DFT results

| Crystal | Space group | Functional | DOS effective mass md* of the conduction band [m₀] | Conduction-band effective DOS at 300 K [cm⁻³] | Energy distance to the next-lowest conduction band with the same spin orientation [eV] | mh* [m₀] | m*_DOS,h [m₀] | Effective valence band density of states (300 K) [cm⁻³] |
|---|---|---|---|---|---|---|---|---|
| Rb4KCu3F12 | I4/mmm | DFT (r2SCAN) | 2.5 | 9.8e+19 | 0.62 | 1.2 | 4.7 | 2.5e+20 |
| Lu2NiTiO6 | R-3 | r2SCAN+U | 9.5 | 7.4e+20 | 0.01 | 2.6 | 2.7 | 1.1e+20 |